Computed values

r2SCAN meta-GGA gives crystalline Nb3Mg on an a-ZrO2 substrate, interfacial oxygen 2 nm⁻² (remark: a learned potential made the glass) a vacuum WF of the gate electrode with the dielectric removed of 4.166 eV and a W_sep (unrelaxed) of 3.364 J m-2.

r2SCAN meta-GGA gives crystalline Rh on amorphous HfO2 with 2 O/nm² between them (remark: a learned potential made the glass) a vacuum WF of the gate electrode with the dielectric removed of 5.683 eV and a W_sep (unrelaxed) of 1.639 J m-2.

r2SCAN meta-GGA gives Mn3Zr on an a-ZrO2 substrate (remark: a learned potential made the glass) a vacuum WF of the gate electrode with the dielectric removed of 3.584 eV and a W_sep (unrelaxed) of 3.475 J m-2.

r2SCAN meta-GGA predicts that AgTi on an a-HfO2 substrate (remark: a learned potential made the glass) has a vacuum WF of the gate electrode with the dielectric removed of 3.630 eV and a W_sep (unrelaxed) of 2.192 J m-2.

r2SCAN meta-GGA gives crystalline Pd3Nb on an a-HfO2 substrate, interfacial oxygen 7 nm⁻² (remark: a learned potential made the glass) a vacuum WF of the gate electrode with the dielectric removed of 5.589 eV and a W_sep (unrelaxed) of 3.832 J m-2.

r2SCAN meta-GGA predicts that crystalline MoW on an a-HfSiO4 substrate, interfacial oxygen 7 nm⁻² (remark: a learned potential made the glass) has a vacuum WF of the gate electrode with the dielectric removed of 5.283 eV and a W_sep (unrelaxed) of 1.244 J m-2.

r2SCAN meta-GGA gives crystalline MoZrC2 on amorphous HfO2 with 4.5 O/nm² between them (remark: a learned potential made the glass) a vacuum WF of the gate electrode with the dielectric removed of 5.079 eV.

r2SCAN meta-GGA predicts that crystalline MoAlN2 on an a-Al2O3 substrate, interfacial oxygen 2 nm⁻² (remark: a learned potential made the glass) has a vacuum WF of the gate electrode with the dielectric removed of 4.578 eV and a W_sep (unrelaxed) of 3.586 J m-2.

r2SCAN meta-GGA gives largely disordered Ta3Ba on an a-ZrO2 substrate, interfacial oxygen 7 nm⁻² (remark: a learned potential made the glass) a vacuum WF of the gate electrode with the dielectric removed of 2.717 eV.

r2SCAN meta-GGA gives crystalline MoC on an a-HfO2 substrate, interfacial oxygen 4.5 nm⁻² (remark: a learned potential made the glass) a vacuum WF of the gate electrode with the dielectric removed of 5.570 eV.

r2SCAN meta-GGA predicts that Ba3Ir on an a-ZrO2 substrate (remark: a learned potential made the glass) has a vacuum WF of the gate electrode with the dielectric removed of 2.330 eV.

r2SCAN meta-GGA predicts that Ag3W on an a-HfO2 substrate (remark: a learned potential made the glass) has a vacuum WF of the gate electrode with the dielectric removed of 4.076 eV and a W_sep (unrelaxed) of 0.654 J m-2.

r2SCAN meta-GGA predicts that crystalline Ni3Ru on amorphous HfO2 (remark: a learned potential made the glass) has a vacuum WF of the gate electrode with the dielectric removed of 4.940 eV and a W_sep (unrelaxed) of 1.355 J m-2.

r2SCAN meta-GGA gives crystalline Ti3AlN4 on an a-HfSiO4 substrate, interfacial oxygen 4.5 nm⁻² (remark: a learned potential made the glass) a vacuum WF of the gate electrode with the dielectric removed of 5.662 eV.

r2SCAN meta-GGA gives crystalline HfC on an a-Al2O3 substrate, interfacial oxygen 2 nm⁻² (remark: a learned potential made the glass) a vacuum WF of the gate electrode with the dielectric removed of 5.411 eV and a W_sep (unrelaxed) of 2.867 J m-2.

r2SCAN meta-GGA predicts that crystalline NbTaC2 on an a-ZrO2 substrate, interfacial oxygen 2 nm⁻² (remark: a learned potential made the glass) has a vacuum WF of the gate electrode with the dielectric removed of 5.452 eV and a W_sep (unrelaxed) of 3.945 J m-2.

r2SCAN meta-GGA predicts that largely disordered Ca on an a-Al2O3 substrate, interfacial oxygen 4.5 nm⁻² (remark: a learned potential made the glass) has a vacuum WF of the gate electrode with the dielectric removed of 2.842 eV.

r2SCAN meta-GGA gives crystalline IrNi on amorphous HfSiO4 with 4.5 O/nm² between them (remark: a learned potential made the glass) a vacuum WF of the gate electrode with the dielectric removed of 5.874 eV and a W_sep (unrelaxed) of 1.019 J m-2.

r2SCAN meta-GGA predicts that crystalline Al on an a-ZrO2 substrate (remark: a learned potential made the glass) has a vacuum WF of the gate electrode with the dielectric removed of 4.173 eV and a W_sep (unrelaxed) of 2.433 J m-2.

r2SCAN meta-GGA gives InSi3 on an a-Al2O3 substrate (remark: a learned potential made the glass) a vacuum WF of the gate electrode with the dielectric removed of 4.203 eV and a W_sep (unrelaxed) of 1.209 J m-2.

r2SCAN meta-GGA predicts that largely disordered TaZn on an a-HfO2 substrate (remark: a learned potential made the glass) has a vacuum WF of the gate electrode with the dielectric removed of 3.994 eV and a W_sep (unrelaxed) of 2.801 J m-2.

r2SCAN meta-GGA gives Fe3Zr on an a-ZrO2 substrate (remark: a learned potential made the glass) a vacuum WF of the gate electrode with the dielectric removed of 3.457 eV and a W_sep (unrelaxed) of 3.429 J m-2.

r2SCAN meta-GGA gives AlZr on an a-Al2O3 substrate (remark: a learned potential made the glass) a vacuum WF of the gate electrode with the dielectric removed of 3.706 eV and a W_sep (unrelaxed) of 2.004 J m-2.

r2SCAN meta-GGA gives crystalline HfZr on amorphous HfSiO4 with 4.5 O/nm² between them (remark: a learned potential made the glass) a vacuum WF of the gate electrode with the dielectric removed of 3.721 eV and a W_sep (unrelaxed) of 1.944 J m-2.

r2SCAN meta-GGA predicts that Ni3Sb on amorphous Al2O3 (remark: a learned potential made the glass) has a vacuum WF of the gate electrode with the dielectric removed of 4.415 eV and a W_sep (unrelaxed) of 0.411 J m-2.

r2SCAN meta-GGA gives Sc3Ti on an a-Al2O3 substrate (remark: a learned potential made the glass) a vacuum WF of the gate electrode with the dielectric removed of 3.056 eV and a W_sep (unrelaxed) of 4.554 J m-2.

r2SCAN meta-GGA gives largely disordered Cd3Ti on an a-HfSiO4 substrate, interfacial oxygen 4.5 nm⁻² (remark: a learned potential made the glass) a vacuum WF of the gate electrode with the dielectric removed of 4.494 eV.

r2SCAN meta-GGA predicts that largely disordered Al on amorphous ZrO2 with 4.5 O/nm² between them (remark: a learned potential made the glass) has a vacuum WF of the gate electrode with the dielectric removed of 4.433 eV.

r2SCAN meta-GGA gives IrRu on an a-Al2O3 substrate (remark: a learned potential made the glass) a vacuum WF of the gate electrode with the dielectric removed of 4.755 eV and a W_sep (unrelaxed) of 1.622 J m-2.

r2SCAN meta-GGA predicts that crystalline PtV on an a-HfSiO4 substrate, interfacial oxygen 4.5 nm⁻² (remark: a learned potential made the glass) has a vacuum WF of the gate electrode with the dielectric removed of 5.289 eV and a W_sep (unrelaxed) of 2.035 J m-2.

r2SCAN meta-GGA predicts that largely disordered AlTl on an a-HfO2 substrate, interfacial oxygen 4.5 nm⁻² (remark: a learned potential made the glass) has a vacuum WF of the gate electrode with the dielectric removed of 4.670 eV.

r2SCAN meta-GGA predicts that crystalline NbTiN2 on an a-Al2O3 substrate, interfacial oxygen 4.5 nm⁻² (remark: a learned potential made the glass) has a vacuum WF of the gate electrode with the dielectric removed of 5.887 eV.